Computed values

Q: What does PBEsol give for Y2PtCu [Amm2, no. 38]?
A: The phonon-limited resistivity at 300 K is 19.5 μΩ cm.

Q: What does HSE06 give for Mg2BN2I [C2/c, no. 15]?
A: The volume is 16.4 Å³/atom.

Task: estimate the HSE06+BSE result for LiNO3 [R32].
Answer: binding energy of the lowest direct exciton 4.303 eV and energy of the lowest bright exciton 4.555 eV

Task: estimate the PBEsol result for Pb4Cd2S3Se3 [C2/m] (+1.5% uniaxial strain along [010]) (remark: without LO-TO splitting).
Answer: top optical phonon 206 cm-1